Calculated properties

shorted metal-ferroelectric-metal structure of Pca2_1 Hf$_{0.5}$Zr$_{0.5}$O$_2$(001) with W(110) as top and bottom electrodes, 8 cation planes thick, ordered alloy, bcc W strained to fit the film, abrupt single-domain model, polarization counted from cubic fluorite, polarized from bottom to top, with one added O atom in the bottom electrode, one per 79 Å², neutral cell, planes counted from the interface that the polarization points away from
functional: r2SCAN+rVV10
remark: not checked against measurements; the added atom left the layer that it was put in
shift of the local bands in cation layer 1 caused by the defect, measured from the Fermi energy: -0.02 eV
shift of the local bands in cation layer 2 caused by the defect, measured from the Fermi energy: 0.01 eV
shift of the local bands in cation layer 3 caused by the defect, measured from the Fermi energy: 0.01 eV
shift of the local bands in cation layer 4 caused by the defect, measured from the Fermi energy: 0.01 eV
shift of the local bands in cation layer 5 caused by the defect, measured from the Fermi energy: 0.01 eV
shift of the local bands in cation layer 6 caused by the defect, measured from the Fermi energy: 0.01 eV